We ran GGA-PBEsol on LiInHf2O6 (space group Pmm2) and found that its enthalpy of formation is -2.68 eV/atom.
We ran PET-MAD-S 1.6 (machine-learned potential) on Cu3AsS3 (space group R3c) and found that its enthalpy of formation is -0.24 eV/atom. In experiments on Cu3AsS3 (phase not stated), the formation enthalpy is -163.9 kJ/mol (298 K, EMF).